Calculated properties

## rhombohedral MnSe2Zn [R3m, no. 160]
PW91+U results
remark: not the ground state
maximum atom-resolved spin moment: 4.534 μ_B

## monoclinic MnPtS4 [P2/m, no. 10], 2D slab, 1-layer-thick film
HSE06 results
maximum atom-resolved spin moment: 3.456 μ_B